{"formula": "SrTaO2N(201) surface", "sg": "#123", "xc": "HSE06, as a correction to r²SCAN+rVV10", "remark": "about 0.5 eV more on a face of like energy", "ionization energy I from DFT-HSE06 [eV]": 4.95, "EA (HSE06, most stable surface) [eV]": 3.33}
{"formula": "Ti2V4O9(01-12) surface", "sg": "#165", "xc": "HSE06, as a correction to r²SCAN+rVV10", "ionization energy I from DFT-HSE06 [eV]": 4.29, "EA (HSE06, most stable surface) [eV]": 2.80}
{"formula": "Sc6WO12(0001) surface", "sg": "#148", "xc": "HSE06, as a correction to r²SCAN+rVV10", "ionization energy I from DFT-HSE06 [eV]": 7.75, "EA (HSE06, most stable surface) [eV]": 3.07}
{"formula": "CsMg4P3(001) surface", "sg": "#123", "xc": "HSE06, as a correction to r²SCAN+rVV10", "ionization energy I from DFT-HSE06 [eV]": 2.73, "HSE06 electron affinity [eV]": 0.70}